First-principles data

[BEEF-vdW] Ba2Nb2O7 (space group C2/m), at a pressure of 4 GPa (remark: doubtful: it relaxed to a cell whose proportions differ from the given one's by over 8%): volume = 18.7 Å³ per atom
[PET-OMat-S (machine-learned potential)] ordered Sr1.5Ca0.5Pt3Cu (space group R3m): formation energy = -0.74 eV per atom
[PBEsol+SOC] Hf2ZrTiN4 (space group Pmmm): density of states within about 0.2 eV of the Fermi level = 0.360 states/eV per atom
[r2SCAN+SOC] RuRhP (space group F-43m): formation energy = -0.60 eV per atom
[DD-r2SCANH+SOC] ordered CuGa0.5Al0.5O2 (space group Pmma): calculated smallest direct gap = 3.486 eV
[HSE06] CaAu2In (space group P4/mmm): bulk modulus = 65 GPa
[LDA] half-Heusler ZrIrSb (remark: without LO-TO splitting): highest zone-center phonon frequency = 208 cm⁻¹
[vdW-DF] Ca4AsTe2Cl (space group I4/mmm): calculated band gap = 1.94 eV
[PBEsol] SrCdF4 (space group I4_1/a), same cell size and shape as SrZnF4: mean distance to the nearest neighbour = 2.258 Å, mean distance from the Cd site to its 4 nearest neighbours = 2.223 Å
[PBEsol+D3(BJ)] SrCaSnO4 (space group Pmc21): formation energy = -2.68 eV per atom
[AM05] SrNbO3 (space group R-3c) (remark: doubtful: it includes the strain energy of another functional's geometry): energy relative to the I4/mcm structure = 0.010 meV/atom
[PBEsol] Hf2CS MAX phase: resistivity at 300 K = 11.9 μΩ cm
[PBEsol] SnGe7 (space group P3m1): volume = 24.2 Å³ per atom
[DSH] MgZnSeTe (space group R3m), -1.6% biaxial strain in the (0001) plane: calculated smallest direct gap = 2.842 eV
[PBEsol] ordered In0.25Ga0.75P0.75As0.25 (space group Cm): volume = 22.0 Å³ per atom
[rSCAN] ScPtCoIn (space group F-43m): calculated band gap = 0.00 eV
[r2SCAN+SOC] ScZrZnCd (space group I4/mmm): density of states within about 0.2 eV of the Fermi level = 0.870 states/eV per atom
[SevenNet-0+D3(BJ) (machine-learned potential)] ordered K0.25Rb0.75SrBi (space group I4mm), biaxial ε_∥ = +3.6%, (001) plane (remark: doubtful: it relaxed to a cell whose proportions differ from the given one's by over 8%): energy relative to the unstrained cell = 9.667 meV/atom, mean in-plane stress, positive in tension = 0.893 GPa
[PBEsol] Ru4SnN2O (space group P-6m2): volume = 11.8 Å³ per atom
[PBEsol] α-Sn, biaxial ε_∥ = +4.5%, (001) plane: calculated band gap = 0.00 eV [experiment: unstrained Sn (α (gray tin), Fd-3m): band gap 0.0 eV (zero-gap)]
[PBEsol] HgPbF6 (space group R-3): volume = 16.7 Å³ per atom
[vdW-DF3-opt2] ZrWSe4 (space group P2/m): volume = 22.0 Å³ per atom
[OFR2] YZrC2 (space group P4/mmm): density of states within about 0.2 eV of the Fermi level = 0.438 states/eV per atom, mean Fermi velocity = 6.106 10⁵ m/s
[PBEsol] MoNi2Al (space group P6_3/mmc): bulk modulus = 212 GPa
[AM05] NiGa2Al6 (space group P-62m): formation energy = -0.18 eV per atom
[PBEsol] Cs2KMoBrF5 (space group I4mm): net magnetic moment = 0.30 μB per atom
[MACE-MPA-0 (machine-learned potential)] Ir2InGa (space group P4/mmm): lowest optical phonon at the zone centre (negative if imaginary) = 57.26 cm⁻¹
[PET-MAD-S 1.6+D3(BJ) (machine-learned potential)] ordered Sn0.2Si0.8C (space group I-4m2): volume = 11.3 Å³ per atom
[HSE06] RbLiO (space group P4/nmm): calculated smallest direct gap = 1.865 eV
[PBEsol+SOC] CrCu5 (space group Cmmm) (remark: not the ground state): net magnetic moment = 0.63 μB per atom
[PET-OMAD-S (machine-learned potential)] hcp Ca: elastic constant C44 = 7.43 GPa, highest zone-centre vibration of the computed cell = 155.2 cm⁻¹, Poisson's ratio (Hill average) = 0.306, longitudinal speed of sound in a polycrystal = 4.170 km/s, transverse speed of sound in a polycrystal = 2.204 km/s, elastic Debye temperature = 213.3 K [experiment: Ca (fcc, Fm-3m): Poisson's ratio 0.31 (polycrystal, derived from measured elastic moduli); Ca (phase not stated): Debye temperature 230 K (representative value); Ca (α (Cu type, fcc), Fm-3m): longitudinal speed of sound 4180 m/s, transverse speed of sound 2210 m/s]
[r²SCAN] ScNbO4 (space group C2/m): static dielectric constant = 21.3